Compound & System & Functional & Remark & Pb(film)–Pt(electrode) contacts per unit interface area [per nm²] & Shortest Pb(film)–Pt(electrode) distance [Å] & Average length of interfacial contacts between Pb atoms of the film and Pt atoms of the electrode [Å] \\
\hline
a shorted capacitor of tetragonal (P4mm) PbTiO3 (001) between Pt(001) electrodes & 25 cation planes thick, ending in PbO, fcc Pt strained to fit the film, abrupt single-domain model, at the interface that the polarization points toward & r2SCAN+rVV10 & not checked against measurements & 6.6 & 2.66 & 2.66 \\